{"formula": "Sb2SeTe2", "sg": "No. 160", "case": "nanosheet, 2-layer", "xc": "PW91", "hole effective mass m_h* harmonically averaged over directions [m_e]": 0.237}
{"formula": "2H-PbI2", "sg": "P-3m1", "case": "sheet, 4 layers", "xc": "RPBE", "ionisation energy [eV]": 6.10}
{"formula": "Sn3GeO8", "sg": "I-42m", "xc": "MACE-MPA-0+D3(BJ) (machine-learned potential)", "volume [Å^3/atom]": 11.0}
{"formula": "NbMn", "case": "(010)-oriented slab, film thickness ~11 Å, {110}-oriented with respect to the parent cubic axes, Fe in place of the outermost Mn", "xc": "DFT (PBEsol)", "DOS near E_F (about ±0.2 eV) [states/eV per atom]": 1.017, "spin polarization P close to the Fermi level [%]": 18.32, "maximum local spin moment [Bohr magnetons]": 1.386}